Calculated properties

With r2SCAN, we obtain for tetragonal HfSe$_6$Sr$_2$Ti (space group #99) an energy of formation of -1.60 eV per atom.
Calculations on Mg3In2Ge3 (space group Immm) with rSCAN (remark: doubtful: it includes the strain energy of another functional's geometry) yield an energy of formation of 0.00 eV per atom.